Simulation summary

At the r2SCAN meta-GGA level, PdAu8Al2 [C2/m] shows an enthalpy of formation of -0.20 eV atom⁻¹. According to r2SCAN meta-GGA, Sr2Pd6AlP [R-3m] has an enthalpy of formation of -0.77 eV atom⁻¹. According to r2SCAN meta-GGA, PdAgZn4 [F-43m] has an Im ε_inter at ħω = 0.5 eV of 33, an Im ε_inter at ħω = 0.75 eV of 43, an Im ε_inter at ħω = 1 eV of 36, an Im ε_inter at ħω = 1.25 eV of 21, an Im ε_inter at ħω = 1.5 eV of 14 and an Im ε_inter at ħω = 2 eV of 19. At the r2SCAN+U level, CrP2O7 [C2/c] shows a Cr-site Vzz of -8.65 ×10²¹ V/m², a η of the EFG at Cr of 0.44, an absolute value of eQV_zz/h at the chromium nucleus of 31.4 MHz and a highest-frequency Cr NQR line of 16.2 MHz.